With PBEsol, we obtain for Sc5Pd3 (space group P63/mcm) a density ρ of 5.92 g/cc, an energy above the convex hull of competing phases of 31 meV atom⁻¹ and a DOS(EF) of 0.90 per eV per atom.
With r2SCAN, we obtain for HfCoSi (space group No. 62) a B0 of 181 GPa.
Calculations on Ca15PbGe16O48 (space group No. 8) (start: r²SCAN) with GW (G0W0 from r2SCAN) yield a theoretical VBM–CBM gap of 3.6 eV.
Calculations on wurtzite MgTe with r2SCAN+rVV10 yield a shear modulus of 13 GPa and a Young's modulus (Y) of 34 GPa.
With the study of adsorption in HSE06+D4 (starting from r2SCAN's structures), we obtain for Mo3B2 (201) (space group No. 127) an energy of adsorption of CO from the D4-corrected HSE06 hybrid functional of -2.002 eV.
Calculations on BaCuSeF (space group No. 129) with HSE06 yield a theoretical VBM–CBM gap of 2.5 eV. Measurements on it find a band gap of 3.0 eV (298 K, bulk sample, undoped).
With DD-RSH-CAM with spin-orbit coupling, we obtain for La2TiO5 (space group No. 62) a theoretical DD-RSH-CAM minimum direct gap minus fundamental gap of 0.07 eV.
With r2SCAN, we obtain for U4Ir7Ge6 (space group No. 229) a B0 of 175 GPa.